r2SCAN+rVV10 run on amorphous Al2O3 with 7.2 OH per nm², surface O atom (bonded to H and Al, and to Al of the adsorbate; 0.5 Å below the adsorbate-free surface's top heavy atom) beside intact adsorbed AlMeCl2, coverage 0.90 per nm² (remark: one small patch, and a learned potential made the glass; the surface is metastable, as it has a lower form) finished: bonded O–H distance = 0.96 Å, bonded O–Al distance = 1.92 Å, surface–adsorbate O–Al bond length = 1.82 Å
CCSD(T)//ωB97X-D3(BJ) run on gas-phase dissociative electron attachment e⁻ + Sn(acac) → Sn⁻ + acac, acac: acetylacetonato (remark: not checked against measurements) finished: thermodynamic threshold energy at 0 K = 2.31 eV
PBEsol ΔSCF on r2SCAN+rVV10 geometries run on amorphous SiO2 with 4.1 OH groups/nm², C atom (in C11H24HfN3; bonded to H, 2 C and Hf; one of 5 alike) of reacted HfCp(NMe2)3 (turned into C11H24HfN3 (with H from the slab, on O)), adsorption density 0.69 nm⁻² (remark: not checked against measurements; one small patch, and a learned potential made the glass; the surface is metastable, as it has a lower form; other products may be lower) finished: C 1s CLS (zero at C attached to H, 2 C and Hf in gas-phase Hf(C5H5)(NMe2)3) = 0.20 eV
PBE0-D3(BJ) run on gaseous AlEt3(NH3) finished: R(Al-C), central atom-ligand = 1.989 Å, R(Al-N), central atom-ligand = 2.071 Å, intrinsic atomic orbital partial charge on the central aluminum = 1.04 e, atoms-in-molecules (AIM) charge of the central Al atom = 2.34 e
r²SCAN run on RuAl in Pm-3m, slip by 1/2[1-11] on (110) (remark: not checked against measurements; this method probably overstates the magnetism) finished: unstable stacking fault energy γ_usf with relaxation only normal to the slip plane = 1125 mJ/m², fractional slip displacement at the energy maximum, relaxed only along the plane normal = 0.52, ideal shear strength (atoms relaxed only normal to the slip plane) = 13.71 GPa, generalised stacking fault energy at complete slip, with relaxation restricted to the normal direction = 674 mJ/m²
r2SCAN+rVV10 run on substrate-free HfO2 film with a thickness of 8 cation layers, cut parallel to the (101) plane of the polar Pca21 crystal, polar axis along c, 3 NH3 adsorbed on each surface per 36 Å² cell (remark: not checked against measurements; includes the effect of the field from its faces' net charge; it may have no barrier to the lower form; only metastable) finished: surface excess energy per unit area relative to the parent crystal and gaseous NH3 at 0 K, averaged over both sides = 0.763 J m-2, excess energy over the bulk monoclinic (P21/c) polymorph and free NH3 molecules at 0 K = 261.5 meV per cation, binding energy per adsorbed NH3 relative to the pristine film (negative for favorable binding) = -1.217 eV, relative energy (vs. this slab's lowest-energy structure found) = 24 meV per cation
optB86b-vdW on r2SCAN geometries run on WSi2 in I4/mmm, Li on Si's site (remark: not checked against measurements; may not be converged with the cell's size) finished: E_sol(Li), μ_Li = E_bulk(Li), μ_Si = E_bulk(Si) = 0.63 eV
optB88-vdW//rev-vdW-DF2 run on MoH2/Mo3Si(110) (Si-terminated) (remark: the same calculation in rev-vdW-DF2 missed its lab check) finished: formation energy referenced to solid molybdenum and H2 gas = 0.56 eV
RPBE on rescaled r2SCAN geometries run on Au in Fm-3m, interstitial H, most stable site, H taken from H2 gas finished: solution energy without ZPE correction = 1.03 eV, heat of solution with the ZPE correction calculated in r2SCAN = 1.03 eV
r²SCAN run on near-interfacial V_O in an amorphous Al2O3/SiO2 bilayer, both layers amorphous, 4.1 Å into the a-Al2O3 layer from interface 2, bonded to 3 Al, E_F at E_V(a-Al2O3), reference: O2 molecules (remark: one site in one model; includes a wider rearrangement of the stack; not converged with the cell's size; an unsure charge correction; a lower structure may be missing; not checked against measurements) finished: formation energy, charge state +2 = -0.33 eV
r2SCAN+rVV10 run on M-phase (P21/c) ZrO2 (-111) film with 8 layers of metal ions and vacuum on both sides, 4 H2O adsorbed on each surface per 44 Å² cell (remark: not checked against measurements; some molecules are loosely bound and turn easily; sensitive to the arrangement of H; the k-mesh can miss a band edge) finished: electron affinity (E_vac − bulk E_C), higher-E_vac face = 1.49 eV, bulk-referenced electron affinity (lower-vacuum-level side) = 1.43 eV
transition-state theory on RPBE//r2SCAN+rVV10 run on Ge(111), with one H on each top Ge atom, etch step (*Ge)3Ge(OH) + HF(g) → (*Ge)2GeF(OH) + *GeH (HF breaking the Ge-Ge back bond), 1.25 nm² cell (remark: r2SCAN+rVV10 missed its lab check on barriers) finished: decadic logarithm of the barrier-crossing rate constant in s⁻¹ from the adsorbed state at 25 °C = -22.7, decadic logarithm of the barrier-crossing rate constant in s⁻¹ from the adsorbed state at 250 °C = -7.5
DD-PBE0 run on F_O defect in a-In-Ga-Zn-O with a cation ratio of In:Ga:Zn = 4:1:1, mean value over the sites (remark: a learned potential made the glass; not checked against measurements; the sites that gave a value needn't be typical) finished: reaction energy for filling the oxygen vacancy with ½F2 (charge state 0 → +1, Fermi level at the CBM, negative if favorable) = -4.43 eV, reaction energy for filling the oxygen vacancy with ½F2 (charge state +2 → +1, Fermi level at the CBM, negative if favorable) = -4.35 eV
rev-vdW-DF2 run on a 3-atom Ru cluster on bare MgO(100), unreacted with the surface (remark: the same calculation in r2SCAN+rVV10 missed its lab check; its magnetic state differs between methods) finished: energy of the heaped or upright form less the flat-lying form = -0.73 eV
PBE0-D3(BJ)//ωB97X-D3(BJ) run on reactant complex of the gas-phase silylation Cu(Me-amd) + SiH4 → Cu(SiH3) + HMe-amd, singlet; HMe-amd: N,N'-dimethylacetamidine, Me-amd: N,N'-dimethylacetamidinate (remark: not checked against measurements) finished: enthalpy at 298 K with respect to the infinitely separated reactants = -99.9 kJ mol⁻¹
r2SCAN+rVV10 run on Si40O40N18C10H14 model of amorphous SiOCN with 11 at.% hydrogen, reaction Si-N + H2 → Si-H + H-N of one molecule with one Si-N bond, one representative 1.77 Å bond forming Si–N–Si angles of 107° and 122°, with 1 O, 2 N and 1 C ligands on the attacked Si and 3 Si on the leaving N (remark: this method missed its lab check on reaction energies; the glass is a bond-switching model; the attacked bond doesn't fully break) finished: reaction free energy ΔG (T = 25 °C, p = 1 bar for each gas) = 2.05 eV, reaction free energy ΔG (T = 400 °C, p = 1 bar for each gas) = 2.57 eV, reaction free energy ΔG (T = 900 °C, p = 1 bar for each gas) = 3.27 eV